Calculated properties

At the r²SCAN level, tetragonal CaNSbY2 (space group P4/mmm, #123) shows a ρ × λ parallel to the c axis of 13.46 10⁻¹⁶ Ω m². According to r²SCAN, rhombohedral AlAs3Ga4P2 (space group R3m, #160) (+3% isotropic strain within the (0001) plane) has an E(ε) − E(0) of 21.18 meV/atom and an average in-plane stress (σxx + σyy)/2 (tensile > 0) of 4.924 GPa. At the optB88-vdW level, Na8SeS3 (space group Pm-3m) (remark: doubtful: it includes the strain energy of another functional's geometry) shows an E_mix (ref. Na2S and Na2Se, both Fm-3m) of 0.897 meV/atom. At the HSE06 level, cubic CuInPtTi (space group F-43m, #216) shows an incompressibility of 161 GPa. At the r²SCAN level, tetragonal AuLiO4Sr2 (space group P4/mmm, #123) shows an orientationally averaged effective hole mass (harmonic average) of 1.338 m_0. At the HSE06 level, trigonal Si2Sn (space group P3m1, #156) shows a computed bandgap of 0.71 eV. At the r²SCAN level, trigonal Mg2SeTe (space group P3m1, #156) shows an a-axis lattice constant of 4.391 Å, a unit-cell parameter c of 7.136 Å, a mass density of 3.556 g/cm³, an average nearest-neighbor distance of 2.631 Å, a min. Mg–1NN distance of 2.572 Å and a longest Mg–X distance (X = first-shell neighbor) of 2.802 Å. According to M06-SX, orthorhombic AlInO2 (space group Pna21, #33) has a computed minimum direct band gap of 2.833 eV. At the PBEsol level, trigonal MoNbSi2 (space group P3m1, #156) (lattice fixed to that of NbMoAs2) shows an intrinsic resistivity at 300 K of 92.2 uOhm cm. According to LDA, Ga2Al2Te5Se (space group Cm) has an E_mix (ref. GaAlSe3 and GaAlTe3, both Cmc21) of 10.38 meV/atom and an orientationally averaged effective hole mass (harmonic average) of 0.731 m_0. At the mTASK level, CdHgTeSe (space group Cm) shows a computed bandgap of 0.73 eV. According to PBEsol+D3, tetragonal BeTe (space group P4/nmm, #129) has a computed minimum direct band gap of 1.693 eV. Experimentally, BeTe (F-43m) has a smallest direct gap of 4.2 eV.